DFT results

When the (001) surface of Pb4CdS5 (I4/m) (8.8 Å film) is calculated with r2SCAN, the electron affinity χ is 3.25 eV.
In the lab, Gd2O3 (Ia-3) shows an electron affinity of 2.5 eV. We ran r2SCAN on the (0001) surface of hexagonal Gd2O3 (P-3m1) (5.8 Å film) and found that its electron affinity χ is 2.33 eV.
As measured, BaO (Fm-3m) has an electron affinity of 1 eV. When NiAs-type BaO(10-10) surface (P63/mmc) (16.2 Å film) is calculated with PBEsol, the electron affinity χ is 0.80 eV.
We ran r²SCAN+rVV10 on AgBaBiTe3(010) surface (P21/m) (4.5 Å film) and found that its electron affinity χ is 3.38 eV.
We ran HSE06 on Al2As5GaIn2(100) surface (C2) (18.5 Å film) and found that its electron affinity χ is 3.33 eV.
When BeS3Zn2(010) surface (Imm2) (5.5 Å film) is calculated with MGGAC, the electron affinity χ is 3.06 eV.
When O5Sc2Ti(001) surface (Cmcm) (15.0 Å film) is calculated with r2SCAN, the electron affinity χ is 4.09 eV.
When BeSTe2Zn2(10-10) surface (P63mc) (6.9 Å film) is calculated with r²SCAN+rVV10+SOC, the electron affinity χ is 3.43 eV.
We ran rVV10 on a nanosheet of AsSbTe3 (Pnma) (2 layers) and found that its electron affinity χ is 4.38 eV.
When Cs3O4Re(100) surface (I-42m) (16.8 Å film) is calculated with r2SCAN, the electron affinity χ is 1.89 eV.
We ran mBEEF on AgO8P3(110) surface (C2/m) (8.2 Å film) and found that its electron affinity χ is 3.06 eV.
We ran HSE06 on AgCdInSe3(010) surface (Cm) (10.7 Å film) and found that its electron affinity χ is 4.28 eV.
We ran HSE06 on RbScTe2(11-20) surface (P63/mmc) (10.6 Å film) and found that its electron affinity χ is 2.64 eV.
When a nanosheet of In2SeTe (P-3m1) (1 layer) is calculated with PBEsol+D3(BJ) (remark: doubtful), the electron affinity χ is 4.29 eV.
We ran r²SCAN+D3(BJ) on the (001) surface of MgCd4O5 (I4/m) (4.6 Å film) and found that its electron affinity χ is 4.11 eV.
We ran r2SCAN on Al2AsInSb2(100) surface (Imm2) (10.8 Å film) and found that its electron affinity χ is 4.14 eV.
When PS4Sr(110) surface (P-1) (10.8 Å film) is calculated with r²SCAN+rVV10, the electron affinity χ is 3.72 eV.
We ran PBEsol on the (110) surface of Ge2Si3 (C2/c) (14.0 Å film, hydrogen-capped) and found that its electron affinity χ is 3.71 eV.
We ran HISS on a nanosheet of HfSe2 and found that its electron affinity χ is 4.79 eV.
We ran rev-vdW-DF2 on a nanosheet of Pt2S3Se (C2/m) (1 layer) and found that its electron affinity χ is 4.75 eV.
When a nanosheet of Ge6Se8Sn is calculated with r2SCAN, the electron affinity χ is 4.72 eV.
When Ba2CuLiP2(11-20) surface (P-6m2) (10.7 Å film) is calculated with r2SCAN, the electron affinity χ is 2.10 eV.
We ran r2SCAN on a slab cut parallel to the (101) plane of H2Ra2Te (about 8 Å thick (on the ordered crystal's own axes), with F for the outermost H) and found that its electron affinity χ is 0.56 eV.
We ran HSE06 on Lu substituting for Ca in a sheet of CaFAt (1 in 8) (remark: doubtful) and found that its electron affinity χ is 2.28 eV.